{"formula": "Ba₂MgSe₂F₂", "sg": "P-4m2, tetragonal", "xc": "r2SCAN meta-GGA", "bulk modulus B0 [GPa]": 49}
{"formula": "Ag₃Cu₃Sn₂", "sg": "Pmmm, orthorhombic", "xc": "PET-OMat-S (machine-learned potential)", "bulk modulus B0 [GPa]": 86}
{"formula": "Ti₃Ir", "sg": "Immm, orthorhombic", "xc": "r2SCAN meta-GGA", "bulk modulus B0 [GPa]": 169}
{"formula": "VNi", "sg": "I4₁/amd, tetragonal", "xc": "SevenNet-0 (machine-learned potential)", "bulk modulus B0 [GPa]": 195}
{"formula": "PrPtPdIn", "sg": "P6₃mc, hexagonal", "xc": "MACE-MPA-0 (machine-learned potential)", "bulk modulus B0 [GPa]": 91}
{"formula": "hcp Y", "sg": "P6₃/mmc, hexagonal", "measured": "bulk modulus = 41.2 GPa (298 K)", "xc": "DFT (PBEsol)", "bulk modulus B0 [GPa]": 42}
{"formula": "Sr₂Mg₂ZnHg₃Si₄", "sg": "Cm, monoclinic", "xc": "DFT (PBEsol)", "bulk modulus B0 [GPa]": 56}
{"formula": "BaMnO2", "sg": "P3121", "xc": "SevenNet-0 (machine-learned potential)", "bulk modulus B0 [GPa]": 66}
{"formula": "Nb₂Ni", "sg": "Fmmm, orthorhombic", "xc": "HSE06 hybrid DFT", "bulk modulus B0 [GPa]": 196}
{"formula": "double perovskite Ba₂MnWO₆", "xc": "SevenNet-l3i5 (machine-learned potential)", "remark": "not the ground state", "bulk modulus B0 [GPa]": 123}
{"formula": "CaNiN", "sg": "P4₂/mmc, tetragonal", "xc": "HSE06 hybrid DFT", "bulk modulus B0 [GPa]": 116}
{"formula": "LiCN", "sg": "Cc, monoclinic", "case": "at 0.5 GPa", "xc": "DFT (PBEsol)", "bulk modulus B0 [GPa]": 28}
{"formula": "Ir₇In", "sg": "Fm-3m, cubic", "xc": "DFT (PBEsol)", "bulk modulus B0 [GPa]": 337}
{"formula": "double perovskite Cs2NaScCl6", "sg": "Fm-3m", "xc": "r2SCAN meta-GGA", "bulk modulus B0 [GPa]": 23}
{"formula": "Mg₂RhAl₃", "sg": "R-3m, rhombohedral", "xc": "HSE06 hybrid DFT", "bulk modulus B0 [GPa]": 99}
{"formula": "RhIrNi₂Al₄", "sg": "Pmm2, orthorhombic", "xc": "MACE-MPA-0 (machine-learned potential)", "bulk modulus B0 [GPa]": 195}
{"formula": "NbAlCo", "sg": "P63/mmc", "case": "on the lattice of NbRuCo", "xc": "DFT (PBEsol)", "bulk modulus B0 [GPa]": 223}
{"formula": "MnTiSb2", "sg": "P-3m1", "xc": "PET-OMat-S (machine-learned potential)", "bulk modulus B0 [GPa]": 80}
{"formula": "Zr₈Cr", "sg": "I4/mmm, tetragonal", "xc": "DFT (PBEsol)", "bulk modulus B0 [GPa]": 96}
{"formula": "cubic perovskite CaNbO₃", "sg": "Pm-3m, cubic", "xc": "HSE06 hybrid DFT", "bulk modulus B0 [GPa]": 199}
{"formula": "TiV₂AlC₂", "sg": "P6₃/mmc, hexagonal", "xc": "DFT (PBEsol)", "bulk modulus B0 [GPa]": 200}
{"formula": "TaCoNi2", "sg": "P4/mmm", "xc": "SevenNet-l3i5 (machine-learned potential)", "bulk modulus B0 [GPa]": 245}
{"formula": "K₅AgO₂Se", "sg": "P4/mmm, tetragonal", "xc": "WC", "bulk modulus B0 [GPa]": 30}
{"formula": "HgZnSeTe", "sg": "P1, triclinic", "case": "P1 order with 58% unlike pairs", "xc": "MACE-MPA-0+D3(BJ) (machine-learned potential)", "bulk modulus B0 [GPa]": 48}